{"compound": "KAl3(SO4)2(OH)6", "space_group": "No. 166", "method": "GW (G0W0@r2SCAN)", "computed least direct gap [eV]": 10.11, "quasiparticle weight at valence top": 0.82, "quasiparticle weight at conduction bottom": 0.87}
{"compound": "Li2UI6", "space_group": "P-31c", "method": "HSE06 hybrid DFT", "computed least direct gap [eV]": 2.60}
{"compound": "francium americium tungsten oxide FrAmW2O8", "space_group": "No. 2", "method": "r2SCAN+U", "computed least direct gap [eV]": 0.61, "computed band gap with spin-orbit coupling [eV]": 0.46}
{"compound": "sodium bismuth scandium sulfide Na2BiScS4", "space_group": "No. 10", "method": "r2SCAN meta-GGA", "computed least direct gap [eV]": 2.25, "computed band gap with spin-orbit coupling [eV]": 1.91}
{"compound": "Rb3Al2Bi3", "space_group": "Cmcm", "method": "HSE06 hybrid DFT", "computed least direct gap [eV]": 0.85, "computed band gap with spin-orbit coupling [eV]": 0.66, "computed least direct gap with spin-orbit coupling [eV]": 0.78}
{"compound": "triclinic LiTiO(PO4)", "method": "HSE06 hybrid DFT", "computed least direct gap [eV]": 4.99, "computed band gap with spin-orbit coupling [eV]": 4.99}
{"compound": "Cs3(O2)2", "space_group": "Fdd2", "method": "HSE06 hybrid DFT", "computed least direct gap [eV]": 0.41}
{"compound": "MnVF5·2H2O", "space_group": "No. 74", "method": "HSE06 hybrid DFT", "computed least direct gap [eV]": 3.55}
{"compound": "Li6Gd(BO3)3", "space_group": "No. 14", "method": "HSE06 hybrid DFT", "computed least direct gap [eV]": 6.45}
{"compound": "InPO3", "space_group": "No. 114", "method": "HSE06 hybrid DFT", "computed least direct gap [eV]": 2.98, "computed band gap with spin-orbit coupling [eV]": 2.86}
{"compound": "SnO2Se2Cl8", "space_group": "No. 15", "method": "HSE06 hybrid DFT", "computed least direct gap [eV]": 4.16, "computed band gap with spin-orbit coupling [eV]": 4.02, "computed least direct gap with spin-orbit coupling [eV]": 4.14}
{"compound": "(H3O)Na3(UO2)2(SeO3)4·H2O", "space_group": "No. 2", "method": "HSE06 hybrid DFT", "computed least direct gap [eV]": 3.89, "computed band gap with spin-orbit coupling [eV]": 3.67, "computed least direct gap with spin-orbit coupling [eV]": 3.68}